[ωB97X-D3(BJ)] gaseous WCl5(NMe3)⁻, triplet, anion of: pentachloro(trimethylamine)tungsten: highest Hirshfeld spin population among the chlorine atoms = 0.13, Hirshfeld spin on NMe3 = 0.05
[ωB97X-D3(BJ)] gaseous VCl3(OtBu), name: (tert-butoxo)trichlorovanadium: highest Hirshfeld spin population among the chlorine atoms = 0.04, sum of Hirshfeld atomic spin populations over the tert-butoxido ligand = -0.01